| crystal | symmetry | theory | result |
|---|---|---|---|
| orthorhombic Cd3Se2Te | Imm2 | r2SCAN | cell parameter a 4.443 Å; unit-cell parameter b 13.32 Å; lattice parameter c 6.258 Å; mass density 5.586 g/cm³; mean nearest-neighbour distance 2.685 Å |
| In3GaSe2S2 | Cm | HSE06+D3(BJ) | formation enthalpy -0.6 eV atom⁻¹ |